Simulation summary

* SnSe (#139), (110) slab, 12.1 Å film: GGA-PBEsol γ$_{surf}$ 0.23 J/m2